DFT results

With r2SCAN, we obtain for ZrTaCSi (R3m) a density of 8.619 g/cm³, a mean distance to the nearest neighbour of 2.351 Å, a lattice constant a of 3.238 Å, a lattice constant c of 19.88 Å and a mean distance from the Zr site to its 3 nearest neighbours of 2.297 Å.
Calculations on rhombohedral Al2ScLaO6 (R32, No. 155) with r2SCAN yield a density of 5.405 g/cm³, a mean distance to the nearest neighbour of 1.962 Å, a lattice constant a of 5.254 Å, a lattice constant c of 12.87 Å and a mean distance from the Sc site to its 3 nearest neighbours of 2.113 Å.
With rev-vdW-DF2, we obtain for trigonal Ge2Sc2S5 (P-3m1, No. 164) a density of 3.530 g/cm³, a mean distance to the nearest neighbour of 2.598 Å, a lattice constant a of 3.762 Å, a lattice constant c of 15.18 Å and a mean distance from the Sc site to its 3 nearest neighbours of 2.480 Å.
With PBE, we obtain for tetragonal BiLaBa (I4/mmm, No. 139) a density of 6.648 g/cm³, a mean distance to the nearest neighbour of 3.562 Å, a lattice constant a of 5.061 Å, a lattice constant c of 18.93 Å and a mean distance from the Ba site to its 13 nearest neighbours of 4.108 Å.
Calculations on ScGaAl2Se6 (R3) with r2SCAN yield a density of 4.903 g/cm³, a mean distance to the nearest neighbour of 2.545 Å, a lattice constant a of 6.536 Å, a lattice constant c of 17.64 Å and a mean distance from the Se site to its 4 nearest neighbours of 2.613 Å.
Calculations on hexagonal SnGe (P63mc, No. 186) with r2SCAN yield a density of 5.522 g/cm³, a mean distance to the nearest neighbour of 2.651 Å, a lattice constant a of 4.321 Å, a lattice constant c of 7.117 Å and a shortest distance from Sn to another atom of 2.651 Å.
Calculations on zincblende cadmium telluride with PBE yield a density of 5.474 g/cm³, a mean distance to the nearest neighbour of 2.870 Å, a lattice constant a of 6.629 Å and a mean distance from the Cd site to its 4 nearest neighbours of 2.870 Å. Experiment gives it a density of 5.87 g/cm³ (zincblende) and a = 6.477 Å (sphalerite, 298 K).
With PBEsol, we obtain for trigonal Al2CuAg (P3m1, No. 156) a density of 6.249 g/cm³, a mean distance to the nearest neighbour of 2.625 Å, a lattice constant a of 2.849 Å, a lattice constant c of 8.518 Å and a mean distance from the Ag site to its 12 nearest neighbours of 2.790 Å.
With r2SCAN, we obtain for monoclinic SbNb2VO10 (Pm, No. 6) a density of 4.678 g/cm³, a mean distance to the nearest neighbour of 1.861 Å, a lattice constant a of 3.820 Å, a lattice constant b of 3.756 Å, a lattice constant c of 12.84 Å and a β of the conventional cell of 92.88 °.
With r2SCAN, we obtain for orthorhombic V2SeS (Imm2, No. 44) a density of 6.173 g/cm³, a mean distance to the nearest neighbour of 2.432 Å, a lattice constant a of 3.231 Å, a lattice constant b of 6.335 Å, a lattice constant c of 5.597 Å and a mean distance from the V site to its 6 nearest neighbours of 2.447 Å.
With r2SCAN, we obtain for rhombohedral AgAsO3 (R3m, No. 160) a density of 5.353 g/cm³, a mean distance to the nearest neighbour of 1.810 Å, a lattice constant a of 5.683 Å and a mean distance from the As site to its 3 nearest neighbours of 1.652 Å.
Calculations on AuCu4In3 (P-6m2) with PBEsol yield a density of 9.647 g/cm³, a mean distance to the nearest neighbour of 2.612 Å, a lattice constant a of 3.016 Å, a lattice constant c of 17.39 Å and a mean distance from the Cu site to its 12 nearest neighbours of 2.789 Å.